Calculated properties

(001)-oriented Na₂CO₃ surface (No. 12), terminated by half a plane of Na, with O beneath, from the bulk band edges
functional: r2SCAN meta-GGA
EA: -0.80 eV

FeGa3 (P42/mnm), (111) surface, ending in 2 Ga over Fe, from the bulk band edges
functional: r2SCAN meta-GGA
EA: 4.09 eV

(001)-oriented BiCuPdS₃ surface (No. 19), Cu-terminated, with 2 S beneath, from the bulk band edges
functional: r2SCAN meta-GGA
EA: 4.57 eV

(110)-oriented ordered In₀.₁₂₅Ga₀.₈₇₅As surface (No. 216), InGa₃As₄-terminated, with Ga₄As₄ beneath, from the bulk band edges
functional: r2SCAN meta-GGA
EA: 4.37 eV

(001)-oriented C₃H₁₀N₂TeZn surface (No. 57), H-terminated, with H and N beneath, from the bulk band edges
functional: HSE06 hybrid DFT
EA: 0.34 eV

(011̄2)-oriented 15R-ZnS surface, terminated by half a plane of Zn, with S, Zn, S and Zn beneath, from the bulk band edges
functional: r2SCAN meta-GGA
EA: 3.77 eV
observed: ZnS (phase not stated): electron affinity 3.9 eV (300 K)

(010)-oriented TlAlI₄ surface (No. 14), terminated by I (out of AlI₂), with I, AlI (out of AlI₂) and I beneath, from the bulk band edges
functional: r2SCAN+rVV10
EA: 2.84 eV

(001)-oriented Sr₂FeSbO₆ surface (No. 87), Sr₂O₂-terminated, with FeSbO₄ beneath, from the bulk band edges
functional: r2SCAN+U
EA: 1.36 eV

(101̄0)-oriented hexagonal perovskite RbNiCl₃ surface, Rb-terminated, with Cl beneath, from the bulk band edges
functional: HSE06 hybrid DFT
EA: 2.40 eV

(110)-oriented Cu₂ZnSiTeS₃ surface (No. 8), terminated by half a plane of Zn, with S beneath, from the bulk band edges
functional: r2SCAN meta-GGA
EA: 4.25 eV

Cs2GeSe3 (C2/m), (20-1) surface, ending in Cs over Se, from the bulk band edges
functional: HSE06 hybrid DFT
EA: 2.05 eV

cristobalite-type BPO4 (I-4), (112) surface, ending in half a plane of O over 2 O and BP, from the bulk band edges
functional: r2SCAN meta-GGA
EA: 2.25 eV

SrAg2GeF8 (P2/m), (001) surface, ending in half a plane of Ag over F, from the bulk band edges
functional: r2SCAN meta-GGA
EA: 3.00 eV

Mg3In2Se6 (R3), (11-20) surface, ending in MgSe over Mg2Se2, from the bulk band edges
functional: HSE06 hybrid DFT
EA: 4.19 eV

(101)-oriented Ag₂Cu₂O₃ surface (No. 141), O-terminated, with Ag₃Cu beneath, from the bulk band edges
functional: r2SCAN meta-GGA
EA: 4.14 eV

(100)-oriented CaFe2O4-type SrY₂O₄ surface, terminated by half a plane of Sr, with O, O, Y₂O, O, O, Y₂O, O, O, 2 Sr and O beneath, from the bulk band edges
functional: r2SCAN meta-GGA
EA: -0.08 eV

(010)-oriented NiMoO₄ surface (No. 63), terminated by 2 O, with Mo beneath, from the bulk band edges
functional: HSE06 hybrid DFT
EA: 5.26 eV

ErAsTe (Pnma), (102) surface, ending in As over Te, Te, As and Er, from the bulk band edges
functional: r2SCAN meta-GGA
remark: 4f levels left out
EA: 4.74 eV

Li2TeO3 (C2/c), (001) surface, ending in Te over O, from the bulk band edges
functional: r2SCAN+rVV10
EA: 1.78 eV

(101̄1)-oriented LuNb₆Cl₁₈ surface (No. 148), Cl-terminated, with 2 Cl beneath, from the bulk band edges
functional: r2SCAN+rVV10
EA: 5.41 eV

(110)-oriented Y₃TaO₇ surface (No. 20), O-terminated, with O, O and O beneath, from the bulk band edges
functional: r2SCAN meta-GGA
EA: 3.01 eV

(110)-oriented AlCl₃ surface (No. 12), Cl-terminated, with Al beneath, from the bulk band edges
functional: HSE06 hybrid DFT
EA: 3.26 eV

Ca2MgAl2Si3O12 (P-1), (100) surface, ending in 2 O over MgAlO2, from the bulk band edges
functional: HSE06 hybrid DFT
EA: 1.67 eV

Cu2Al2TeS3 (C2), (20-1) surface, ending in Cu over S, from the bulk band edges
functional: r2SCAN meta-GGA
EA: 3.69 eV